MACE-MPA-0 (machine-learned potential) gives YCo2In [P63/mmc, No. 194] a shear modulus (VRH average) of 40.13 GPa, a Hill-averaged Young's modulus of 105.1 GPa, a C11 of 145.9 GPa, a C12 of 65.94 GPa, a C13 of 65.85 GPa and a C33 of 138.8 GPa. PET-OMat-S (machine-learned potential) predicts that Pd3Mn7 [C2/m, No. 12] has a shear modulus (VRH average) of 47.38 GPa, a Hill-averaged Young's modulus of 121.6 GPa, a ν (Hill average) of 0.283, a vL (polycrystal) of 4.421 km s⁻¹, a transverse sound velocity vt of the polycrystalline aggregate of 2.430 km s⁻¹ and a Debye temperature derived from elastic moduli of 330.2 K. EAM (force field) gives CoPd2 [Pnma] a shear modulus (VRH average) of 62.39 GPa, a Hill-averaged Young's modulus of 169.7 GPa, a ν (Hill average) of 0.360, a vL (polycrystal) of 5.098 km s⁻¹, a transverse sound velocity vt of the polycrystalline aggregate of 2.384 km s⁻¹ and a Debye temperature derived from elastic moduli of 333.9 K. MACE-MPA-0 (machine-learned potential) gives wolframite-type scandium orthoniobate [P2/c, No. 13] a shear modulus (VRH average) of 61.46 GPa, a Hill-averaged Young's modulus of 163.0 GPa, a ν (Hill average) of 0.326, a vL (polycrystal) of 7.174 km s⁻¹, a transverse sound velocity vt of the polycrystalline aggregate of 3.643 km s⁻¹ and a Debye temperature derived from elastic moduli of 530.0 K.